DFT results

Ca2MgRhO6 in C2/m, no. 12 / r2SCAN (remark: has imaginary modes; may be too low, without LO-TO splitting) / high-frequency edge of the phonon DOS 752 cm-1